NbSiC2 (P6_3mc), neutral carbon-site vacancy (V_C) (4-fold site), 32-site supercell / TPSS / density of states within about 0.4 eV of the Fermi level 0.335 states/eV per atom
In2Pd3Ag3Au2 (Pm) / GGA-PBE / volume 18.2 Å³ per atom
(010) ZnCd3S2Se2 surface (Cm), d_slab = 10.4 Å / LDA / ionization potential 5.89 eV
In4TeSeS2 (Cm), nanosheet, 1 ML / PBE+D3(BJ) / mean distance to the nearest neighbour 2.597 Å / height between the outermost atoms 5.660 Å / lattice constant a 4.028 Å / lattice constant b 6.930 Å
Mg4ZnCdO6 (C2/m) / GGA-PBEsol (remark: doubtful) / hole mass (harmonic mean over directions) 1.429 m_e
LiCl (Immm), neutral chlorine-site vacancy (V_Cl), +1.6% biaxial (110) strain, 32-atom supercell, Cl-rich conditions / SevenNet-l3i5 (machine-learned potential) / defect formation energy 2.90 eV
WMoTe3S, sheet / HSEsol / calculated band gap 0.00 eV
Mo (Im-3m), (110) surface, 6.7 Å film / GGA-PBE / surface energy 2.96 J/m² [experiment: Mo (bcc, Im-3m): mean surface energy 2.2 J/m²]
(11-20) CSi3 surface (R3m), d_slab = 9.9 Å / r²SCAN / calculated band gap 0.00 eV
Ge2STe (Cm), neutral sulfur-site vacancy (V_S), 36-site supercell, all Δμ = 0 relative to the elemental phases / GGA-PBE (remark: doubtful: it includes the strain energy of another functional's geometry) / defect formation energy 1.67 eV
GaInN2, (11-20)-oriented film, approximately 8 Å thick, indexed in the unit cell of the ordered structure / GGA-PBEsol / ionization potential 5.46 eV
Ga6TeS5, nanosheet / PBE+D3 (remark: doubtful) / ionization potential 6.25 eV
FePtNi6 (Fm-3m) / GGA-PBEsol / energy of formation -0.06 eV per atom
(100) HgTe surface (I-4m2), d_slab = 11.8 Å / GGA-PBEsol / surface energy 0.18 J/m²
(001) NiSi surface (Pmmn), d_slab = 9.4 Å / GGA-PBEsol / surface energy 2.15 J/m²
GaN (Cmc2_1), substitutional aluminum on the gallium site (Al_Ga), doped at 1 in 16, biaxially strained by +1.2% in the (11-20) plane / HSE06@PBE / calculated widest gap near the Fermi level 3.286 eV / calculated gap between filled and empty levels 3.286 eV [experiment: undoped GaN (hexagonal): band gap 3.4 eV (298 K, direct, approximate)]